Task: estimate the r2SCAN result for Mg3RhAg2 (P-3m1).
Answer: density of states within about 0.4 eV of the Fermi level 0.312 states/eV per atom

Q: What does BLYP give for a neutral Rh vacancy in Zr3IrRh2Zn3 (P31m) (27-atom cell)?
A: The density of states within about 0.4 eV of the Fermi level is 0.757 states/eV per atom.

Task: estimate the N12 result for Hg substituting for In in Mg2InBi (Pmmn) (1 in 8).
Answer: density of states within about 0.4 eV of the Fermi level 0.443 states/eV per atom

Task: estimate the LDA result for LiPtSn (F-43m).
Answer: density of states within about 0.4 eV of the Fermi level 0.463 states/eV per atom